DFT results

r2SCAN+SOC run on rhombohedral La2NiGa in R3m finished: DOS within ~0.2 eV of E_F = 0.989 states/eV per atom, average v_F = 2.416 10⁵ m/s